[PET-OMat-S (machine-learned potential)] Zr2VMnGe2 (P-4m2): single-crystal elastic constant C44 = 79.61 GPa, VRH Poisson's ratio = 0.302
[SevenNet-l3i5 (machine-learned potential)] SrMgNiGa (R3m): single-crystal elastic constant C44 = 15.66 GPa, VRH Poisson's ratio = 0.309, polycrystalline longitudinal elastic wave velocity vl = 4.121 km/s, speed of sound (shear waves, polycrystal) = 2.166 km/s, elastic Debye temperature θD = 253.6 K
[PET-OMat-S (machine-learned potential)] PdCoNiRhO6 (R3, #146): single-crystal elastic constant C44 = 102.4 GPa, Γ-point frequency of the computational cell's topmost phonon branch = 593.2 1/cm, formation energy referenced to the R3 phases of PdCo2RhO6 and PdNi2RhO6 = -3.282 meV atom⁻¹, VRH Poisson's ratio = 0.290, polycrystalline longitudinal elastic wave velocity vl = 6.583 km/s, speed of sound (shear waves, polycrystal) = 3.583 km/s
[PET-OMat-S (machine-learned potential)] Nb8Sn (I4/mmm, #139): single-crystal elastic constant C44 = 33.40 GPa, VRH Poisson's ratio = 0.409, polycrystalline longitudinal elastic wave velocity vl = 4.808 km/s, speed of sound (shear waves, polycrystal) = 1.887 km/s, elastic Debye temperature θD = 239.8 K